First-principles data

Crystal  Symmetry  Theory  Result
As2BaO8Si  C2/m, monoclinic  r2SCAN  nearest neighbours (As–O) 1.66 Å; nearest neighbours (Si–O) 1.74 Å; nearest neighbours (Ba–O) 2.75 Å
Mg14VZr  Amm2, orthorhombic  r2SCAN  nearest neighbours (Mg–V) 2.99 Å; nearest neighbours (Mg–Mg) 3.05 Å; nearest neighbours (Mg–Zr) 3.09 Å
KNa2PuO5  Immm  r2SCAN  nearest neighbours (Pu–O) 1.92 Å; nearest neighbours (Na–O) 2.29 Å; nearest neighbours (K–O) 2.96 Å
Ag6InSb  P-6m2, hexagonal  r2SCAN  nearest neighbours (Ag–Ag) 2.92 Å; nearest neighbours (Ag–In) 2.97 Å; nearest neighbours (Ag–Sb) 3.00 Å